Crystal  Space group  Case  Method  Remark  Result  observed
Tl2Cu2SnTe4  Fmm2  -  HSE06  -  E_form -0.28 eV atom⁻¹  -
Sn4Ti3HfY8O28  P2/m, monoclinic  -  r²SCANh  -  net spin moment 0.00 μB/atom  -
Ga2Ca2O5  Ima2, orthorhombic  -  r2SCAN  -  bulk modulus B 145 GPa  -
NiMgO2  P4/mmm, tetragonal  -  HSE06 (on a learned potential's structures, which DFT didn't relax again where its forces were small, with any size correction from that potential's own relaxations, and in HSE06's lattice)  -  HSE06 migration barrier of interstitial Cu along the lowest-energy path 0.365 eV  -
Zn3Se2S  Cc  -  r²SCAN+rVV10  -  net spin moment 0.00 μB/atom  -
Sn3SbTe6  P2_1/m, monoclinic  -  r²SCAN+rVV10  -  mass density 6.26 g/cm³; E_hull (compound itself excluded from the hull) 60 meV atom⁻¹; E_coh 2.97 eV atom⁻¹; DOS at E_F 0.32 per eV per atom  -
ZrCuSiAs-type ZnLaAsO  -  neutral O vacancy  r2SCAN  -  change in total cell magnetization due to one vacancy 0.95 μB  -
1T-MoS2  P-3m1  -  r²SCAN+D4  -  mass density 4.93 g/cm³; E_hull (compound itself excluded from the hull) 294 meV atom⁻¹; DOS at E_F 0.36 per eV per atom  MoS2 (molybdenite, P63/mmc): density = 4.92 g/cm³
Ni15Fe4As  P4/mmm, tetragonal  -  r2SCAN  the magnetic order is undecided  maximum local magnetic moment 3.22 μB; μ_0M_s 1.21 T; magnitude of the spin polarisation of the Fermi-level density of states 54 %; lowest energy among non-FM spin configurations, referenced to FM 1 meV per magnetic atom  -
IrSnSe  P2_1/c, monoclinic  -  HSE06  -  calculated minimum direct energy gap 1.41 eV; calculated E_gap with SO coupling 0.92 eV  -
AlSc2Si(001) surface  Amm2, orthorhombic  -  the study of adsorption in HSE06 (starting from r²SCAN's structures)  -  HSE06-calculated oxygen adsorption energy ΔE_O -1.917 eV  -
TiZr15O32  P1, triclinic  -  r2SCAN  -  net spin moment 0.00 μB/atom  -